{"formula": "Ga4SbAs3", "sg": "No. 215", "xc": "PBE+D3(BJ)", "remark": "doubtful: it includes the strain energy of another functional's geometry", "formation energy [eV per atom]": -0.22}
{"formula": "PbP", "case": "nanosheet", "xc": "PBE", "electron affinity [eV]": 4.66}
{"formula": "HfZrMoN3", "sg": "P3m1", "case": "-1.2% biaxial strain in the (0001) plane", "xc": "LDA", "lattice constant a [Å]": 2.994, "lattice constant c [Å]": 16.36, "density [g/cm³]": 10.66, "mean distance to the nearest neighbour [Å]": 2.169, "shortest distance from Zr to its first shell of neighbours [Å]": 2.206, "longest distance from Zr to its first shell of neighbours [Å]": 2.297}
{"formula": "Na2Zn2CTe", "sg": "Pmm2", "xc": "PBEsol", "lattice constant a [Å]": 3.817, "lattice constant b [Å]": 4.599, "lattice constant c [Å]": 7.108, "density [g/cm³]": 4.210, "mean distance to the nearest neighbour [Å]": 2.374}
{"formula": "Ga5AlN5P", "sg": "P3m1", "xc": "PET-OMAD-S (machine-learned potential)", "bulk modulus [GPa]": 155}
{"formula": "IrMn", "sg": "No. 123", "xc": "LDA", "density of states within about 0.4 eV of the Fermi level [states/eV per atom]": 1.019, "largest spin moment on one atom [μB]": 1.414}
{"formula": "FeIrMn2", "sg": "No. 225", "xc": "SevenNet-l3i5 (machine-learned potential)", "volume [Å³ per atom]": 12.7}
{"formula": "W2SeTe3", "case": "nanosheet, +3% uniaxial strain in its plane, at right angles to a shortest lattice vector", "xc": "PBE", "remark": "without LO-TO splitting", "highest zone-center phonon [cm⁻¹]": 257}
{"formula": "Ge5C3", "sg": "No. 38", "xc": "vdW-DF", "remark": "doubtful: it includes the strain energy of another functional's geometry", "formation energy [eV per atom]": 0.92}
{"formula": "Te4Se5", "sg": "No. 1", "case": "P1 order with 89% unlike pairs", "xc": "PBEsol", "lattice constant a [Å]": 6.882, "lattice constant b [Å]": 6.913, "lattice constant c [Å]": 6.934, "density [g/cm³]": 6.041, "mean distance to the nearest neighbour [Å]": 2.612}
{"formula": "ZrSnSe4", "case": "nanosheet, +2.4% biaxial strain in its plane", "xc": "RPBE", "work function [eV]": 6.03}
{"formula": "V2CSi", "sg": "R-3m", "xc": "PET-MAD-S 1.6 (machine-learned potential)", "shear modulus (Hill average) [GPa]": 106.0, "Young's modulus (Hill average) [GPa]": 265.1, "elastic constant C11 [GPa]": 289.9, "elastic constant C12 [GPa]": 84.68, "elastic constant C13 [GPa]": 122.2, "elastic constant C33 [GPa]": 383.4}